Relaxed structures from a DFT study of these cases:
- a Si vacancy with added 4 H near the interface of Si3N4 on Si(001)
- a Si vacancy near the interface of Si3N4 on Si(001)

They can include metastable forms and reference structures, such as a clean host or a free molecule. Learned potentials proposed many of the starting structures, and made any amorphous part.

A periodic cell (H22N72Si162, charge +1, net moment 1 μB), relaxed in r2SCAN:
256
Lattice="11.5491 0 0 0 11.5491 0 0.5542 0.4135 28.1478" pbc="T T T"
N 6.814 3.533 0.023
N 11.362 5.06 0.084
Si 6.563 8.956 0.053
N 6.549 10.642 0.135
H 0.03 6.034 0.26
N 4.001 3.99 0.44
N 4.135 0.24 0.555
Si 9.705 0.454 0.81
Si 9.741 8.455 0.937
Si 9.9 4.546 0.986
Si 2.447 3.505 1.137
Si 5.598 3.81 1.21
Si 2.526 11.541 1.226
Si 2.803 7.722 1.34
Si 5.617 11.418 1.411
Si 5.205 7.827 1.554
Si 9.954 2.353 2.238
Si 2.1 5.666 2.369
Si 9.756 6.37 2.391
Si 5.866 5.796 2.53
Si 9.634 10.173 2.48
Si 5.962 1.917 2.577
Si 2.148 9.641 2.573
Si 2.248 1.821 2.691
Si 5.699 9.673 2.934
Si 8.012 2.127 3.737
Si 0.158 6.014 3.738
Si 0.188 2.113 3.81
Si 7.861 6.01 3.796
Si 0.089 9.842 3.788
Si 3.947 5.738 3.909
Si 7.818 9.804 3.954
Si 4.12 1.898 4.061
Si 3.823 9.699 4.228
Si 7.916 4.028 5.15
Si 0.155 0.179 5.22
Si 7.883 0.221 5.24
Si 0.163 4.055 5.155
Si 0.148 7.88 5.179
Si 4.026 3.883 5.319
Si 3.93 7.662 5.339
Si 7.835 7.844 5.267
Si 3.987 0.083 5.503
Si 9.796 0.115 6.63
Si 2.054 3.963 6.603
Si 5.996 3.964 6.585
Si 9.808 3.976 6.572
Si 2.009 7.781 6.649
Si 5.912 7.776 6.628
Si 9.787 7.792 6.597
Si 2.004 0.137 6.718
Si 5.995 0.123 6.701
Si 2.037 2.077 8.03
Si 5.955 2.076 8.011
Si 9.795 2.055 7.99
Si 2.048 5.86 8.001
Si 5.946 5.856 7.988
Si 9.793 5.867 7.987
Si 2.059 9.698 8.011
Si 5.95 9.692 8.003
Si 9.788 9.702 7.994
Si 4.001 5.864 9.339
Si 7.864 2.039 9.377
Si 11.698 2.049 9.409
Si 4.002 2.054 9.357
Si 7.854 5.832 9.356
Si 11.706 5.836 9.382
Si 4.008 9.686 9.353
Si 7.857 9.656 9.379
Si 11.709 9.659 9.389
Si 4.002 3.97 10.742
Si 4.006 11.625 10.671
Si 7.811 11.622 10.687
Si 11.731 11.614 10.695
Si 7.863 3.945 10.783
Si 11.73 3.962 10.799
Si 7.839 7.714 10.755
Si 11.726 7.725 10.783
Si 4.009 7.753 10.752
Si 9.767 11.62 11.965
Si 5.902 3.907 12.133
Si 9.806 3.975 12.139
Si 9.767 7.684 12.1
Si 2.121 11.602 12.066
Si 5.879 11.574 12.086
Si 2.127 3.965 12.174
Si 2.115 7.715 12.177
Si 5.915 7.685 12.157
Si 9.81 1.966 13.33
Si 9.7 9.689 13.275
Si 5.826 1.943 13.449
Si 2.151 1.972 13.426
Si 5.899 9.632 13.48
Si 2.094 9.689 13.466
Si 5.921 5.767 13.6
Si 9.829 5.849 13.613
Si 2.185 5.828 13.674
Si 7.852 1.913 14.585
Si 11.572 9.756 14.609
Si 11.742 1.973 14.67
Si 7.887 9.662 14.744
Si 3.998 9.571 14.917
Si 3.951 1.909 14.959
Si 7.86 5.744 14.956
Si 11.785 5.898 15.024
Si 4.111 5.697 15.176
Si 7.857 11.643 16.017
Si 11.546 11.633 16.021
Si 7.875 3.648 16.109
Si 11.73 3.774 16.144
Si 7.966 7.773 16.161
Si 11.739 8.046 16.18
Si 3.941 11.474 16.293
Si 4.35 7.709 16.492
H 2.383 8.709 16.48
Si 4.007 3.659 16.606
N 1.572 8.925 17.09
Si 9.806 3.145 17.335
H 9.639 9.71 17.329
Si 1.78 10.787 17.258
Si 9.7 0.637 17.403
Si 9.819 8.214 17.434
Si 6.032 11.591 17.482
Si 6.277 8.406 17.606
Si 6.174 3.154 17.673
Si 1.838 3.44 17.788
H 0.914 6.884 17.933
N 3.596 7.534 18.107
H 2.305 1.205 18.302
N 6.213 10.042 18.29
N 6.274 1.486 18.499
Si 1.952 7.747 18.6
N 1.702 1.923 18.689
N 9.771 4.099 18.858
N 1.297 4.66 18.935
N 6.642 4.293 18.95
N 6.145 7.331 18.97
H 6.935 10.079 19.023
N 4.069 5.187 19.401
Si 4.569 6.85 19.383
H 6.969 6.977 19.435
H 3.275 9.582 19.45
Si 1.186 10.522 19.54
Si 9.964 11.117 19.528
Si 8.217 4.095 19.679
Si 11.303 4.371 19.733
Si 9.841 8.656 19.719
N 11.201 9.788 19.666
N 2.393 9.235 19.828
Si 0.603 1.421 20.004
Si 2.432 5.262 20.101
N 8.762 10.032 20.149
Si 6.433 1.719 20.235
Si 5.356 4.333 20.179
N 1.829 6.894 20.187
N 10.554 0.801 20.517
N 7.843 2.64 20.628
N 11.857 2.978 20.578
N 5.117 2.752 20.707
H 9.894 1.525 20.797
H 4.09 10.694 20.892
N 9.189 7.746 21.038
N 8.375 5.071 21.111
N 4.231 7.321 21.102
H 6.078 8.75 21.072
N 1.46 11.623 21.075
Si 2.679 8.035 21.164
N 10.984 5.196 21.265
N 6.032 0.638 21.548
Si 8.311 9.227 21.64
H 0.615 11.315 21.569
N 2.9 4.704 21.716
N 5.701 5.167 21.661
H 6.526 5.751 21.701
Si 9.576 6.177 21.721
N 6.592 9.291 21.765
N 4.011 10.591 21.904
Si 8.277 3.615 22.013
Si 11.207 3.573 22.006
Si 4.927 1.889 22.181
Si 4.231 5.877 22.164
N 3.194 1.767 22.316
Si 5.733 10.665 22.34
N 9.769 2.849 22.414
H 11.409 8.879 22.424
Si 2.731 11.672 22.371
Si 2.48 3.316 22.726
N 2.274 8.357 22.76
H 10.892 0.365 22.857
N 11.212 8.021 22.926
N 0.815 3.132 23.148
N 8.934 9.57 23.257
N 9.29 6.42 23.458
N 7.949 3.838 23.725
Si 1.095 7.555 23.692
N 5.439 2.087 23.84
Si 9.785 8.101 23.835
N 10.881 11.578 23.821
N 8.227 0.997 23.888
Si 9.093 2.477 23.935
N 4.183 6.105 23.881
N 2.15 11.001 23.856
N 1.37 5.931 23.981
N 6.07 10.887 24.035
H 4.401 7.969 24.169
Si 2.653 9.352 24.156
Si 9.216 11.117 24.205
N 3.093 3.669 24.273
H 0.574 5.464 24.412
Si 6.594 0.944 24.484
Si 8.362 5.346 24.507
N 4.275 8.911 24.538
Si 2.798 5.331 24.709
Si 11.997 2.856 24.789
Si 0.79 11.64 24.788
N 7.025 6.346 24.884
Si 4.428 2.882 25.041
Si 5.454 5.738 24.991
N 10.3 2.586 25.058
N 1.396 8.531 25.112
Si 5.523 9.805 25.268
N 1.278 1.59 25.517
N 10.112 8.436 25.532
N 5.191 4.232 25.754
N 11.95 4.212 25.83
N 8.805 10.864 25.873
N 9.085 4.899 26.034
N 11.904 10.755 26.123
N 6.568 1.052 26.219
Si 10.331 3.791 26.243
Si 11.694 9.07 26.182
N 3.903 1.804 26.29
N 6.972 8.868 26.278
Si 6.753 7.113 26.45
Si 8.822 9.246 26.353
N 2.781 5.425 26.453
N 5.156 6.605 26.548
N 4.706 10.621 26.488
Si 2.285 1.783 26.935
Si 5.004 0.681 26.982
H 3.986 10.094 26.965
Si 7.99 0.41 27.057
Si 1.394 4.65 27.131
Si 4.408 5.141 27.052
H 10.362 3.285 27.616
Si 8.545 5.084 27.699
N 7.757 6.59 27.697
Si 11.995 11.089 27.811
N 9.034 1.351 27.912
N 2.028 3.25 27.91
N 11.621 9.244 27.966
N 2.021 11.933 27.972
H 7.718 2.982 28.128
H 8.354 7.31 28.093
H 2.977 8.299 28.054
N 8.847 9 28.055

A periodic cell (H22N72Si162, charge +2), relaxed in r2SCAN:
256
Lattice="11.5491 0 0 0 11.5491 0 0.5542 0.4135 28.1478" pbc="T T T"
N 6.811 3.539 0.023
N 11.359 5.067 0.092
Si 6.557 8.963 0.061
N 6.537 10.649 0.129
H 0.04 6.034 0.286
N 3.999 3.992 0.444
N 4.127 0.237 0.553
Si 9.699 0.461 0.809
Si 9.738 8.461 0.938
Si 9.896 4.553 0.993
Si 2.446 3.506 1.145
Si 5.596 3.814 1.214
Si 2.519 11.541 1.228
Si 2.797 7.723 1.343
Si 5.61 11.423 1.413
Si 5.199 7.829 1.557
Si 9.949 2.357 2.24
Si 2.096 5.667 2.374
Si 9.751 6.377 2.394
Si 5.863 5.799 2.534
Si 9.631 10.178 2.48
Si 5.957 1.919 2.58
Si 2.142 9.641 2.575
Si 2.243 1.82 2.695
Si 5.695 9.676 2.935
Si 8.007 2.129 3.739
Si 0.153 6.015 3.741
Si 0.182 2.114 3.812
Si 7.856 6.014 3.8
Si 0.083 9.844 3.791
Si 3.943 5.739 3.913
Si 7.814 9.806 3.954
Si 4.115 1.899 4.064
Si 3.818 9.7 4.229
Si 0.149 0.18 5.222
Si 7.878 0.223 5.242
Si 7.911 4.03 5.152
Si 0.156 4.056 5.158
Si 0.141 7.882 5.182
Si 4.021 3.884 5.322
Si 3.924 7.663 5.34
Si 7.83 7.847 5.269
Si 3.982 0.083 5.506
Si 9.79 0.115 6.632
Si 2.047 3.963 6.604
Si 5.991 3.964 6.588
Si 9.801 3.976 6.576
Si 2.003 7.782 6.649
Si 5.906 7.777 6.63
Si 9.78 7.792 6.6
Si 1.999 0.138 6.719
Si 5.99 0.123 6.703
Si 2.031 2.076 8.031
Si 5.949 2.075 8.013
Si 9.788 2.054 7.992
Si 2.04 5.86 8
Si 5.939 5.856 7.99
Si 9.784 5.867 7.992
Si 2.053 9.698 8.011
Si 5.944 9.691 8.004
Si 9.781 9.701 7.996
Si 3.991 5.863 9.338
Si 7.858 2.036 9.38
Si 11.692 2.047 9.41
Si 3.996 2.052 9.358
Si 7.845 5.831 9.363
Si 11.7 5.835 9.383
Si 4.001 9.684 9.353
Si 7.849 9.653 9.382
Si 11.703 9.657 9.39
Si 3.994 3.969 10.74
Si 3.999 11.622 10.671
Si 7.804 11.617 10.69
Si 11.725 11.611 10.695
Si 7.854 3.942 10.787
Si 11.723 3.96 10.8
Si 7.829 7.715 10.763
Si 11.719 7.724 10.784
Si 3.999 7.752 10.751
Si 9.762 11.614 11.965
Si 5.889 3.903 12.135
Si 9.8 3.974 12.141
Si 9.762 7.682 12.102
Si 2.114 11.598 12.066
Si 5.871 11.57 12.088
Si 2.12 3.961 12.174
Si 2.108 7.712 12.179
Si 5.898 7.682 12.161
Si 9.796 1.961 13.326
Si 9.697 9.685 13.279
Si 2.142 1.966 13.426
Si 5.808 1.938 13.451
Si 5.882 9.628 13.486
Si 2.088 9.686 13.469
Si 5.916 5.762 13.602
Si 9.825 5.849 13.616
Si 2.182 5.824 13.673
Si 7.836 1.919 14.578
Si 11.57 9.747 14.618
Si 11.731 1.97 14.661
Si 7.878 9.649 14.737
Si 3.98 9.57 14.935
Si 3.931 1.899 14.971
Si 7.857 5.745 14.958
Si 11.786 5.897 15.025
Si 4.105 5.691 15.176
Si 7.809 11.634 15.986
Si 11.508 11.633 16.016
Si 7.869 3.652 16.108
Si 11.717 3.766 16.137
Si 7.972 7.771 16.17
Si 11.747 8.042 16.196
Si 3.913 11.469 16.331
Si 4.364 7.701 16.483
H 2.383 8.76 16.541
Si 4.008 3.65 16.609
N 1.56 8.941 17.149
Si 9.8 3.145 17.334
H 9.663 9.711 17.344
Si 1.728 10.824 17.297
Si 9.64 0.64 17.354
Si 9.827 8.212 17.447
Si 6.018 11.586 17.493
Si 6.286 8.402 17.61
Si 6.176 3.148 17.673
Si 1.83 3.437 17.765
H 1.005 6.806 17.846
N 3.624 7.526 18.104
N 6.206 10.037 18.301
H 2.452 1.253 18.464
N 6.279 1.481 18.501
Si 1.978 7.692 18.572
N 1.701 1.896 18.687
N 9.79 4.08 18.878
N 6.648 4.29 18.948
N 1.303 4.653 18.923
N 6.161 7.33 18.979
H 6.919 10.081 19.04
N 4.079 5.176 19.393
Si 4.589 6.836 19.383
H 6.987 6.973 19.438
H 3.362 9.53 19.47
Si 9.973 11.127 19.451
Si 1.27 10.397 19.567
Si 8.22 4.096 19.679
Si 11.311 4.413 19.747
Si 9.856 8.678 19.726
N 11.234 9.82 19.664
N 2.475 9.201 19.853
Si 0.703 1.563 20.066
Si 2.446 5.246 20.094
Si 6.436 1.718 20.237
Si 5.364 4.325 20.178
N 1.827 6.88 20.167
N 8.808 10.077 20.167
N 10.664 0.892 20.272
H 9.983 1.637 20.434
N 7.851 2.638 20.625
N 11.932 3.069 20.645
N 5.11 2.744 20.696
H 4.122 10.727 20.867
N 9.19 7.772 21.032
H 6.107 8.774 21.033
N 1.451 11.637 20.957
N 8.373 5.079 21.105
N 4.24 7.292 21.103
Si 2.693 7.993 21.173
N 10.973 5.238 21.272
N 6.029 0.642 21.547
H 0.609 11.357 21.478
Si 8.324 9.255 21.647
N 2.9 4.701 21.713
N 5.707 5.146 21.665
H 6.528 5.736 21.706
Si 9.557 6.2 21.724
N 6.605 9.311 21.741
N 4.012 10.598 21.873
Si 8.281 3.62 22.011
Si 11.204 3.633 22.05
Si 4.919 1.891 22.177
Si 4.24 5.857 22.173
N 3.17 1.769 22.289
Si 5.736 10.669 22.339
Si 2.737 11.67 22.343
N 9.779 2.855 22.402
H 11.415 8.909 22.472
Si 2.47 3.325 22.735
N 2.269 8.341 22.751
H 10.874 0.454 22.875
N 11.207 8.029 22.93
N 0.81 3.153 23.174
N 8.935 9.582 23.26
N 9.277 6.435 23.455
N 7.954 3.845 23.717
Si 1.088 7.549 23.697
N 5.425 2.085 23.833
Si 9.781 8.109 23.844
N 2.121 10.997 23.8
N 10.875 11.596 23.809
N 8.224 1.006 23.878
Si 9.094 2.484 23.932
N 4.181 6.104 23.882
N 1.363 5.925 23.991
N 6.069 10.889 24.029
Si 2.646 9.349 24.142
H 4.397 7.974 24.155
Si 9.21 11.13 24.208
N 3.099 3.67 24.271
Si 6.59 0.948 24.481
Si 8.355 5.354 24.51
H 0.579 5.47 24.461
N 4.273 8.922 24.512
Si 2.798 5.331 24.716
Si 11.993 2.861 24.81
Si 0.785 11.65 24.778
N 7.019 6.351 24.883
Si 4.428 2.884 25.047
Si 5.452 5.741 24.997
N 10.295 2.591 25.061
N 1.394 8.538 25.104
Si 5.521 9.805 25.265
N 1.284 1.591 25.511
N 10.107 8.443 25.533
N 5.191 4.234 25.757
N 11.942 4.216 25.847
N 8.8 10.872 25.87
N 9.078 4.905 26.032
N 11.908 10.758 26.11
N 6.561 1.056 26.213
Si 11.692 9.076 26.181
N 3.901 1.806 26.291
Si 10.319 3.794 26.253
N 6.966 8.875 26.27
Si 8.815 9.254 26.356
N 2.778 5.425 26.456
N 5.15 6.61 26.547
Si 6.747 7.121 26.451
N 4.692 10.625 26.475
Si 2.285 1.785 26.941
Si 4.999 0.68 26.983
H 3.987 10.091 26.967
Si 7.984 0.418 27.058
Si 1.391 4.654 27.145
Si 4.407 5.143 27.059
H 10.342 3.282 27.621
Si 8.54 5.092 27.703
N 7.755 6.598 27.694
Si 11.989 11.097 27.804
N 9.027 1.357 27.911
N 2.027 3.251 27.914
N 11.614 9.255 27.959
N 2.016 11.934 27.971
H 7.717 2.989 28.13
H 8.347 7.318 28.096
H 2.971 8.299 28.056
N 8.841 9.01 28.055

A periodic cell (H22N72Si162, charge +2), relaxed in r2SCAN:
256
Lattice="11.5491 0 0 0 11.5491 0 0.5542 0.4135 28.1478" pbc="T T T"
N 6.814 3.538 0.026
N 11.364 5.068 0.097
Si 6.559 8.959 0.055
N 6.541 10.646 0.13
H 0.041 6.038 0.288
N 4.003 3.997 0.441
N 4.131 0.239 0.554
Si 9.705 0.455 0.807
Si 9.748 8.455 0.927
Si 9.899 4.554 0.996
Si 2.451 3.51 1.146
Si 5.599 3.816 1.216
Si 2.523 11.541 1.23
Si 2.801 7.725 1.344
Si 5.614 11.423 1.413
Si 5.203 7.831 1.558
Si 9.952 2.356 2.239
Si 2.101 5.671 2.377
Si 9.755 6.379 2.396
Si 5.866 5.802 2.535
Si 9.638 10.174 2.473
Si 5.959 1.922 2.582
Si 2.147 9.644 2.578
Si 2.248 1.824 2.697
Si 5.699 9.678 2.936
Si 8.01 2.135 3.741
Si 0.157 6.022 3.743
Si 0.185 2.122 3.814
Si 7.859 6.02 3.803
Si 0.087 9.851 3.79
Si 3.948 5.746 3.916
Si 7.82 9.811 3.951
Si 4.119 1.907 4.068
Si 3.823 9.707 4.23
Si 0.15 0.187 5.223
Si 7.882 0.228 5.241
Si 7.914 4.038 5.156
Si 0.158 4.066 5.163
Si 0.144 7.891 5.183
Si 4.027 3.893 5.329
Si 3.928 7.672 5.342
Si 7.833 7.855 5.271
Si 3.985 0.09 5.507
Si 9.792 0.126 6.635
Si 2.05 3.976 6.608
Si 5.997 3.976 6.599
Si 9.801 3.992 6.585
Si 2.006 7.795 6.65
Si 5.909 7.789 6.633
Si 9.784 7.807 6.601
Si 2.001 0.148 6.719
Si 5.993 0.13 6.703
Si 2.032 2.087 8.031
Si 5.953 2.08 8.017
Si 9.788 2.067 7.996
Si 2.043 5.876 8.004
Si 5.944 5.875 7.999
Si 9.785 5.889 7.999
Si 2.055 9.711 8.013
Si 5.946 9.702 8.009
Si 9.783 9.714 8.002
Si 3.994 5.882 9.343
Si 7.859 2.046 9.387
Si 3.995 2.063 9.358
Si 11.694 2.062 9.411
Si 7.848 5.868 9.379
Si 11.703 5.858 9.388
Si 4.002 9.699 9.358
Si 7.85 9.669 9.388
Si 11.707 9.673 9.394
Si 3.993 3.983 10.737
Si 3.997 11.636 10.677
Si 7.809 11.626 10.703
Si 11.729 11.628 10.698
Si 7.852 3.964 10.776
Si 11.726 3.979 10.795
Si 11.724 7.745 10.794
Si 3.999 7.77 10.761
Si 7.828 7.752 10.797
Si 9.773 11.619 11.976
Si 5.892 3.941 12.125
Si 9.795 3.988 12.122
Si 9.776 7.717 12.126
Si 2.112 11.616 12.075
Si 5.87 11.595 12.092
Si 2.121 3.978 12.171
Si 2.112 7.732 12.194
Si 5.882 7.729 12.195
Si 9.799 1.98 13.31
Si 9.74 9.713 13.334
Si 2.145 1.988 13.429
Si 5.826 1.978 13.431
Si 2.091 9.707 13.488
Si 5.835 9.685 13.528
Si 5.893 5.788 13.611
Si 9.814 5.85 13.598
Si 2.18 5.835 13.675
Si 7.849 1.942 14.569
Si 11.72 1.958 14.651
Si 7.867 9.68 14.723
Si 11.624 9.749 14.703
Si 3.966 1.973 14.942
Si 7.848 5.754 14.943
Si 11.764 5.862 14.996
Si 3.917 9.669 15.01
Si 4.089 5.742 15.202
Si 7.822 11.652 15.974
Si 7.877 3.67 16.107
Si 11.724 3.753 16.124
Si 7.902 7.794 16.135
Si 11.613 11.648 16.075
Si 11.694 7.955 16.187
Si 3.928 11.622 16.378
Si 4.351 7.8 16.467
Si 4.011 3.672 16.626
H 2.006 9.117 17.008
Si 9.673 0.657 17.304
Si 9.81 3.154 17.325
H 1.666 6.129 17.406
Si 9.767 8.166 17.377
N 1.261 8.57 17.443
H 9.768 9.686 17.389
Si 6.04 11.633 17.487
Si 6.272 8.446 17.597
Si 1.83 11.801 17.619
Si 6.191 3.169 17.675
Si 1.812 3.337 17.768
N 3.682 7.607 18.116
Si 2.015 7.252 18.282
N 6.226 10.076 18.277
N 6.311 1.511 18.503
N 1.543 1.731 18.558
N 9.813 4.053 18.884
N 6.679 4.308 18.951
N 1.34 4.504 18.985
N 6.186 7.372 18.975
H 6.914 10.111 19.036
H 3.331 9.173 19.214
H 7.018 6.94 19.347
N 4.108 5.183 19.364
Si 4.62 6.853 19.377
Si 9.896 11.145 19.398
Si 1.428 10.352 19.457
Si 9.757 8.583 19.648
Si 8.243 4.078 19.685
Si 11.33 4.332 19.771
N 11.273 9.802 19.771
Si 0.664 1.486 20.048
N 1.82 6.858 19.987
N 2.692 9.385 19.987
Si 2.482 5.206 20.078
N 8.814 10.022 20.128
Si 6.442 1.727 20.238
Si 5.391 4.343 20.175
N 10.612 0.823 20.308
H 9.96 1.571 20.551
N 7.867 2.624 20.626
N 5.13 2.768 20.702
N 11.923 2.98 20.671
H 11.196 9.914 20.788
H 6.126 8.847 20.949
N 9.174 7.732 21.013
N 1.452 11.621 20.955
N 8.393 5.054 21.112
N 4.191 7.274 21.07
Si 2.654 8.006 21.052
H 3.883 10.269 21.055
N 10.997 5.191 21.278
N 6.041 0.656 21.546
H 0.634 11.354 21.509
Si 8.314 9.229 21.641
N 2.902 4.712 21.707
N 5.71 5.181 21.657
H 6.528 5.773 21.711
Si 9.576 6.166 21.724
N 6.601 9.326 21.712
Si 8.291 3.598 22.017
N 4.024 10.613 22.01
Si 11.212 3.585 22.066
Si 4.926 1.897 22.173
Si 4.231 5.878 22.165
N 3.18 1.787 22.28
Si 5.735 10.688 22.335
Si 2.736 11.692 22.332
N 9.781 2.822 22.416
H 11.429 8.963 22.599
Si 2.476 3.327 22.735
N 2.236 8.331 22.663
H 10.858 0.469 22.883
N 11.196 8.025 22.91
N 0.821 3.147 23.192
N 8.937 9.566 23.241
N 9.29 6.418 23.45
N 7.96 3.836 23.72
Si 1.095 7.542 23.662
N 5.426 2.079 23.834
Si 9.779 8.091 23.845
N 2.087 11.017 23.781
N 10.862 11.588 23.807
N 8.221 1.001 23.884
Si 9.095 2.473 23.948
N 4.181 6.111 23.876
N 1.365 5.922 23.981
Si 2.649 9.369 24.049
N 6.091 10.879 24.028
H 4.367 7.954 24.192
Si 9.2 11.122 24.206
N 3.107 3.676 24.268
Si 6.588 0.94 24.485
Si 8.358 5.344 24.512
H 0.581 5.476 24.459
N 4.251 8.916 24.512
Si 2.8 5.335 24.715
Si 11.998 2.861 24.825
Si 0.776 11.651 24.776
N 7.025 6.349 24.876
Si 4.431 2.884 25.046
Si 5.454 5.743 24.99
N 1.394 8.556 25.043
N 10.3 2.589 25.071
Si 5.504 9.803 25.251
N 1.282 1.588 25.521
N 10.11 8.439 25.524
N 5.195 4.236 25.752
N 11.943 4.221 25.852
N 8.8 10.863 25.867
N 9.08 4.902 26.034
N 11.909 10.755 26.106
N 6.564 1.056 26.216
Si 11.708 9.071 26.156
N 3.903 1.808 26.292
Si 10.323 3.794 26.261
N 6.968 8.87 26.27
Si 6.751 7.119 26.447
Si 8.818 9.247 26.354
N 2.781 5.427 26.455
N 5.154 6.61 26.539
N 4.697 10.627 26.471
Si 2.288 1.783 26.945
H 3.955 10.11 26.927
Si 5.002 0.679 26.983
Si 7.986 0.413 27.058
Si 1.395 4.657 27.149
Si 4.411 5.145 27.055
H 10.347 3.282 27.629
Si 8.543 5.091 27.707
N 7.754 6.595 27.694
Si 11.995 11.087 27.8
N 9.035 1.351 27.906
N 2.031 3.252 27.916
N 11.624 9.241 27.944
N 2.021 11.93 27.972
H 7.718 2.986 28.132
H 8.345 7.316 28.097
H 2.975 8.299 28.058
N 8.845 9.005 28.052
